Simulation summary

compound & case & functional & remark & result \\
\hline
tetragonal (P42/nmc) HfO2 & clamped to the polar phase's (111) plane at -3% biaxial strain, in its own lowest orientation & r2SCAN+rVV10 & the tetragonal cell is distorted, and is tetragonal only on average & mean BEC of Hf 5.00 e; mean BEC of O -2.50 e \\
monoclinic P21/c Hf$_{0.5}$Zr$_{0.5}$O$_2$ & coherent with the (001) plane of the polar phase at +3% biaxial strain, in its own most stable orientation, one SQS supercell (Hf$_{16}$Zr$_{16}$O$_{64}$) & r2SCAN+rVV10 & - & mean BEC of Hf 5.17 e; mean BEC of Zr 5.24 e; mean BEC of O -2.60 e \\
tetragonal (P42/nmc) HfO2 with uncompensated vacancies on 3.12% of the O sites & clamped to the polar phase's (111) plane at 0% biaxial strain, in its own lowest orientation, Hf32O62 cell & r2SCAN+rVV10 & - & mean BEC of Hf 5.17 e; mean BEC of O -2.67 e \\
tetragonal Hf$_{0.75}$Zr$_{0.25}$O$_2$ (P42/nmc) whose O sites are 1.56% vacant, uncompensated & no applied stress, one SQS realization with cell contents Hf$_{24}$Zr$_8$O$_{63}$ & r2SCAN+rVV10 & - & mean BEC of Hf 5.34 e; mean BEC of Zr 5.09 e; mean BEC of O -2.68 e \\
N-doped m-HfO$_2$ (P21/c), 3.12% of anion sites substituted, with 1.56% compensating O vacancies & sharing the in-plane lattice of the polar phase's (001) film at +2% biaxial strain, in the orientation where its own energy is lowest, Hf$_{32}$O$_{61}$N$_2$ computational cell & r2SCAN+rVV10 & - & mean BEC of Hf 5.10 e; mean BEC of N -3.09 e; mean BEC of O -2.58 e \\
monoclinic P21/c HfO$_2$ with uncompensated V_O on 1.56% of the O sites & sharing the in-plane lattice of the polar phase's (001) film at +2% biaxial strain, in the orientation where its own energy is lowest, Hf$_{32}$O$_{63}$ computational cell & r2SCAN+rVV10 & - & mean BEC of Hf 5.10 e; mean BEC of O -2.59 e \\
monoclinic (P21/c) Hf0.5Zr0.5O2 with uncompensated vacancies on 1.56% of the O sites & clamped to the polar phase's (001) plane at -2% biaxial strain, in its own lowest orientation, one quasi-random Hf16Zr16O63 cell & r2SCAN+rVV10 & - & mean BEC of Hf 5.24 e; mean BEC of Zr 5.14 e; mean BEC of O -2.64 e \\